Calculated properties

Mo4S3Se3Te2 (space group Pm), -1% biaxial strain in the (001) plane / PBE+D3(BJ) / longest Te bond length in the first coordination shell: 2.708 Å / strain perpendicular to the (001) plane: 0.429 %
LiTaO3 (space group P4/mbm) / GGA-PBE / E − E(R3c): 87.74 meV atom⁻¹
PtTiSi4 (space group Amm2, orthorhombic) / GGA-PBE / near-Fermi-level density of states (DOS, window half-width ≈ 0.2 eV): 0.510 states/eV per atom
AlVO3 (space group R32, rhombohedral), +0.5% (0001) biaxial strain / MACE-MPA-0 (machine-learned potential) / volume per atom: 9.7 Å3/atom